{"formula": "the reaction IrO(EtCp)* → IrO* + (EtCp)* on Ir(211)", "xc": "harmonic transition-state theory on r2SCAN+rVV10//rev-vdW-DF2", "remark": "the same calculation in rev-vdW-DF2 missed its lab check on barriers; no saddle, as the path falls straight to the products", "base-10 logarithm of the forward reaction rate constant in s⁻¹ at 200 °C": 12.2, "base-10 logarithm of the forward reaction rate constant in s⁻¹ at 300 °C": 12.3, "base-10 logarithm of the forward reaction rate constant in s⁻¹ at 400 °C": 12.3, "log10 of the site-normalized backward rate constant in s⁻¹ at unit coverages, 300 °C": 3.2}